crystal & space group & functional & result \\
\hline
monoclinic Al2 Ga5 Zn4 & C2/m, No. 12 & r2SCAN meta-GGA & distance between the nearest zinc and gallium atoms 2.53 angstrom; Zn–Zn nearest-neighbor distance 2.57 angstrom; distance between the nearest zinc and aluminum atoms 2.62 angstrom \\
monoclinic Ca1 Pd2 Sn2 & C2/m, No. 12 & r2SCAN meta-GGA & distance between the nearest palladium and tin atoms 2.64 angstrom; distance between the nearest calcium and palladium atoms 3.18 angstrom \\
orthorhombic Ca1 Mg2 Zn10 & Fmmm, No. 69 & r2SCAN meta-GGA & Zn–Zn nearest-neighbor distance 2.57 angstrom; distance between the nearest magnesium and zinc atoms 2.69 angstrom; distance between the nearest calcium and zinc atoms 3.17 angstrom \\
LaHTe & P-6m2 & r2SCAN meta-GGA & distance between the nearest lanthanum and hydrogen atoms 2.45 angstrom; distance between the nearest lanthanum and tellurium atoms 3.31 angstrom \\
tetragonal Ga1 Mo1 O6 Sc1 & P42nm, No. 102 & r2SCAN meta-GGA & distance between the nearest molybdenum and oxygen atoms 1.87 angstrom; distance between the nearest gallium and oxygen atoms 1.97 angstrom; distance between the nearest scandium and oxygen atoms 2.07 angstrom \\
trigonal SrCmIO6 & P-31c, No. 163 & r2SCAN meta-GGA & distance between the nearest iodine and oxygen atoms 1.89 angstrom; closest curium–oxygen separation 2.36 angstrom; distance between the nearest strontium and oxygen atoms 2.56 angstrom \\
tetragonal Fe1 Si1 Zr4 & P4/mcc, No. 124 & r2SCAN meta-GGA & Fe–Fe nearest-neighbor distance 2.63 angstrom; Si–Si nearest-neighbor distance 2.63 angstrom; distance between the nearest zirconium and iron atoms 2.80 angstrom \\
monoclinic Pt4 Rh3 Zn2 & C2/m, No. 12 & r2SCAN meta-GGA & distance between the nearest rhodium and zinc atoms 2.68 angstrom; distance between the nearest rhodium and platinum atoms 2.71 angstrom \\
monoclinic Br4 Hg1 K1 Na1 & P21/m, No. 11 & r2SCAN+rVV10 & distance between the nearest mercury and bromine atoms 2.58 angstrom; distance between the nearest sodium and bromine atoms 2.92 angstrom; distance between the nearest potassium and bromine atoms 3.17 angstrom \\
tetragonal Al1 Ca1 Ga2 Zn1 & I-4m2, No. 119 & r2SCAN meta-GGA & Ga–Ga nearest-neighbor distance 2.47 angstrom; distance between the nearest gallium and aluminum atoms 2.58 angstrom; distance between the nearest zinc and gallium atoms 2.58 angstrom; distance between the nearest calcium and gallium atoms 3.19 angstrom \\
tetragonal H5 K3 Ni1 & P4/mbm, No. 127 & r2SCAN meta-GGA & distance between the nearest nickel and hydrogen atoms 1.52 angstrom; distance between the nearest potassium and hydrogen atoms 2.65 angstrom \\
tetragonal Al1 Mn1 Ni2 & I4/mmm, No. 139 & r2SCAN meta-GGA & distance between the nearest nickel and aluminum atoms 2.50 angstrom; distance between the nearest nickel and manganese atoms 2.50 angstrom \\